Calculated properties

According to r2SCAN with HSE06 band edges, a praseodymium substitutional on potassium in KTP-type KSnO(PO4) (site 4a: 0.13 0.78 0.26) (remark: further charges may be stable; 4f levels left out) has a transition level above valence band (+2/0) of 3.81 eV and a transition level below conduction band (+2/0) of 1.38 eV.
According to r2SCAN+rVV10 with HSE06 band edges, a praseodymium substitutional on zinc in ordered Mg0.5Zn0.5Se (#8) (site 2a: 0.49 0 0.49) (remark: further charges may be stable; 4f levels left out) has a transition level above valence band (+1/-1) of 2.89 eV and a transition level below conduction band (+1/-1) of 0.11 eV.
According to HSE, interstitial O in H-LaBO3 (P21/m) has a transition level above valence band (+1/0) of 0.47 eV, a transition level below conduction band (+1/0) of 5.78 eV, a transition level above valence band (0/-2) of 1.97 eV and a transition level below conduction band (0/-2) of 4.28 eV.
At the HSE level, La on Ba's site in BaSr2O3 (Immm) shows a transition level above valence band (+1/0) of 3.92 eV and a transition level below conduction band (+1/0) of 0.00 eV.
According to HSE, interstitial hydrogen in Cu2HgSnTe2Se2 (#5) has a transition level above valence band (+1/0) of 0.37 eV and a transition level below conduction band (+1/0) of 0.00 eV.
At the HSE level, a carbon substitutional on phosphorus in AgGeSiP3 (#8) (site 2a: 0.82 0 0.58) shows a transition level above valence band (0/-1) of 0.04 eV and a transition level below conduction band (0/-1) of 0.27 eV.
According to r²SCAN, Si on Ga's site next to interstitial F in InGaZnO4 (P2/m) (an ordered alloy) (remark: Si_Ga–F_i(0) can rearrange into a lower defect; Si_Ga–F_i can rearrange into a lower defect) has a transition level above valence band (+1/0) of -0.15 eV.
At the HSE level, a calcium substitutional on copper in CuPN2 (#122) shows a transition level above valence band (+1/0) of 3.23 eV and a transition level below conduction band (+1/0) of 0.05 eV.
At the r2SCAN with HSE06 band edges level, a vacancy on the boron sublattice in huntite-type neodymium gallium borate (9e site (0.44, 0, 0.5)) (remark: 4f levels left out) shows a transition level above valence band (+3/+2) of 0.21 eV, a transition level below conduction band (+3/+2) of 6.43 eV, a transition level above valence band (+2/+1) of 1.19 eV, a transition level below conduction band (+2/+1) of 5.46 eV, a transition level above valence band (+1/0) of 1.96 eV and a transition level below conduction band (+1/0) of 4.68 eV.
According to DD-RSH-CAM, the oxygen self-interstitial in calcite-type indium orthoborate has a transition level above valence band (+1/0) of 1.95 eV, a transition level below conduction band (+1/0) of 4.45 eV, a transition level above valence band (0/-1) of 4.19 eV, a transition level below conduction band (0/-1) of 2.20 eV, a transition level above valence band (-1/-2) of 4.27 eV and a transition level below conduction band (-1/-2) of 2.12 eV.
According to HSE, the oxygen self-interstitial in CaMgP2O7 (calcium magnesium pyrophosphate) (#2) has a transition level above valence band (+2/0) of 0.78 eV, a transition level below conduction band (+2/0) of 6.44 eV, a transition level above valence band (0/-1) of 2.89 eV, a transition level below conduction band (0/-1) of 4.33 eV, a transition level above valence band (-1/-2) of 2.96 eV and a transition level below conduction band (-1/-2) of 4.26 eV.
At the PBE0 level, the magnesium–sodium complex (Mg_Si–Na_i) in α-quartz silicon dioxide (remark: the host may rearrange around Mg_Si–Na_i(+2); the host may rearrange around Mg_Si–Na_i(+1)) shows a transition level above valence band (+2/+1) of 0.75 eV.
At the r2SCAN+rVV10 with HSE06 band edges level, a vacancy on the potassium sublattice in KAgHfTe2Se (#11) shows a transition level above valence band (0/-1) of 0.03 eV and a transition level below conduction band (0/-1) of 0.59 eV.
At the PBE0 level, the lithium–sulfur complex (Li_Ga–S_O) in beta-gallia (remark: Li_Ga–S_O(+6) may not be converged; Li_Ga–S_O(+4) has rearranged away from the named sites) shows a transition level above valence band (+6/+4) of 0.86 eV.
According to r2SCAN with HSE06 band edges, a magnesium substitutional on beryllium in BeO (beryllia) (#136) has a transition level above valence band (0/-2) of 8.71 eV and a transition level below conduction band (0/-2) of 0.43 eV.
At the HSE level, Ti on La's site in LaHPo (P-6m2) shows a transition level above valence band (+1/0) of 1.07 eV, a transition level below conduction band (+1/0) of 1.16 eV, a transition level above valence band (0/-1) of 1.60 eV and a transition level below conduction band (0/-1) of 0.63 eV.